Computed values

Formula; System; Theory; Remark; Longest Al–H bond in the adsorbed species [Å]
amidinate species AlH2(Me-amd) adsorbed on a (111)-oriented copper surface; Me-amd: N,N'-dimethylacetamidinate; rev-vdW-DF2; some starts fell apart, so it may be short-lived; 1.75